Calculated properties

Zn2MgO3 (Cmc21, orthorhombic), Cmc21 ordered phase, 44% dissimilar pairs
functional: rigid-ion Morse (force field)
configurational energy relative to the ordered Cmc21 structure containing 33% unlike pairs: -0.113 meV per atom